Computed values

Task: estimate the DD-r2SCANH with spin-orbit coupling result for Cd2O(OH)2 [P-3m1].
Answer: theoretical band gap 3.3 eV

Q: What does TASK give for trigonal Mg₂ZnAs₂ [P3m1]?
A: The theoretical band gap is 1.8 eV.